Q: What does r2SCAN give for ordered Na0.5Li0.5Sn (space group R-3m, rhombohedral)?
A: The theoretical band gap is 0.00 eV.

Q: What does r2SCAN+U+rVV10 give for Ni4O3(OH)2 (space group P-3m1, trigonal)?
A: The formation energy is -1.18 eV per atom.

Task: estimate the r2SCAN result for Ag2IrWO6 (space group R-3, rhombohedral).
Answer: volume 11.5 Å³ per atom

Task: estimate the r2SCAN result for LaMnCoSi2 (space group P4/nmm).
Answer: volume 17.3 Å³ per atom

Task: estimate the r2SCAN+rVV10 result for Ag4MnO3S (space group P1).
Answer: volume 14.7 Å³ per atom

Task: estimate the r2SCAN result for RbLiO2 (space group Cmme).
Answer: theoretical band gap 3.75 eV

Q: What does r2SCAN give for Mn2HfSe4 (space group Cmmm)?
A: The largest atomic moment is 4.36 μB, the magnetisation is 0.00 T and the lead of parallel spins over the best other order is -79 meV per magnetic atom.

Task: estimate the r2SCAN result for Ti2C (space group R-3m, rhombohedral).
Answer: magnetic moment 0.00 μB per atom